First-principles data

| Crystal | Symmetry | Method | Result |
|---|---|---|---|
| ordered Hg0.2Zn0.8S0.6Se0.4 | No. 44 | PET-OMat-S (machine-learned potential) | bulk modulus B 59 GPa |
| ErAgTe2 | No. 113 | DFT (r2SCAN) | magnetization M 0.7 μB per atom |